At the MACE-MPA-0 (machine-learned potential) level, Cr1 F6 Ga1 in R-3, No. 148 shows a G_Hill of 46.47 GPa, a Young's modulus E in the Hill approximation of 98.12 GPa, a C11 of 84.70 GPa, a C12 of -20.59 GPa, a C13 of 30.86 GPa and a C33 of 122.6 GPa.

According to GGA-PBEsol, Ta2Nb2VC5 in R3m (+0.75% biaxial strain in the (0001) plane) has a cell volume per atom of 10.7 Å³ per atom.

At the HSE level, N1 Ti1 Zr3 in Pm-3m, No. 221 shows a calculated bandgap of 0.00 eV.

At the mBEEF level, Nb1 Se6 Te2 W3 in P-6m2, No. 187 (remark: doubtful: the average over energy may be far from the value at the Fermi level itself, and can even change the other way) shows a near-Fermi-level density of states (DOS, window half-width ≈ 0.4 eV) of 0.245 states/eV per atom.

According to HISS, C4H6 in C2/m, No. 12 (-2.25% equibiaxial strain in (001), other strain components zero) has a calculated bandgap of 6.64 eV.

According to GW (G0W0@r²SCAN), C14H12F4I2N2 in P21/c has a calculated bandgap of 5.91 eV.

At the PBEsol+D3 level, C10H10Cl4N2Zn in P21/c, No. 14 shows a calculated smallest valence-to-conduction band gap at the same k-point of 1.964 eV.

At the LDA level, Fe2PtPd in Pmmm (remark: doubtful: it includes the strain energy of another functional's geometry) shows a formation enthalpy of -0.07 eV per atom.